* chd adsorbed on Ru(0001) precovered with 1.3 dmbd per nm², 1.59 nm² cell, chd: 1,3-cyclohexadiene, dmbd: 2,3-dimethylbutadiene: RPBE//rev-vdW-DF2 (remark: the same calculation in rev-vdW-DF2 missed its lab check on clean surfaces; the clean surface's cell may differ in width) change in adsorbate binding energy from the clean surface (positive = weakened, negative = strengthened) 0.37 eV